Computed values

Calculations on LiF (space group Fm-3m) with PBE yield a computed energy gap of 8.85 eV. Experiment gives it a band gap of 13.6 eV (direct, at zone centre).